When negative charge carriers (e⁻) in MgHfWO6 (space group #102) is calculated with HSE06+SOC, the thermopower S with 1e+18 carriers/cm³ at 300 K is -666 μV K⁻¹, the thermopower S with 1e+19 carriers/cm³ at 300 K is -467 μV K⁻¹, the thermopower S with 1e+20 carriers/cm³ at 300 K is -271 μV K⁻¹ and the thermopower S with 1e+21 carriers/cm³ at 300 K is -93 μV K⁻¹.
When Cu2Al2Se3S (space group #5) is calculated with r2SCAN+SOC, the Seebeck coefficient S of the undoped material at 900 K is -744 μV K⁻¹.